Computed values

Sn2GeSi3N8 in Pm, no. 6 | DFT-PBEsol (remark: doubtful) | heat of formation -0.5 eV per atom
rock salt hafnium monocarbide, S-for-C substitution (S_C), 1 out of 27 | r²SCAN+D3(BJ) | density of states within about 0.4 eV of the Fermi energy 0.134 states/eV per atom
In4AlN2Sb3 in R3m, (11-20) surface, 4.1 Å film | r²SCAN+D3(BJ)-ATM (remark: doubtful: it includes the strain energy of another functional's geometry) | surface energy γ 0.3 J/m^2
dicopper antimonide in P4/nmm, no. 129 | DFT-r2SCAN | density of states within about 0.4 eV of the Fermi energy 0.283 states/eV per atom
Hf2Zr2Se3S5, sheet | DFT-PBEsol | heat of formation -1.5 eV per atom
In7Te10 in R32, no. 155 | DFT-PBEsol | heat of formation -0.3 eV per atom
silicon dicarbide in P-3m1, no. 164 | PET-OMat-S (machine-learned potential) | heat of formation 0.3 eV per atom
PbSiGe2 in R3m | r²SCAN+SOC | density of states within about 0.2 eV of the Fermi energy 0.124 states/eV per atom
IrGe, (001) film, about 9 Å thick, with Ga for the outermost Ge | DFT-PBEsol | density of states within about 0.2 eV of the Fermi energy 0.503 states/eV per atom
Cu4I3Cl in P-43m | WC (remark: doubtful: it includes the strain energy of another functional's geometry) | E_mix (ref. CuI and CuCl, both F-43m) 21.94 meV/atom
Hg4S2SeTe in Cm, no. 8 | Stillinger-Weber (force field) | atomic volume 28 Å³ per atom
Fe3NiB4 in Pmn21, no. 31 | r²SCAN+rVV10 | density of states within about 0.4 eV of the Fermi energy 0.597 states/eV per atom | spin polarization near E_F -30.65 % | largest local spin magnetic moment μ_spin 1.688 Bohr magnetons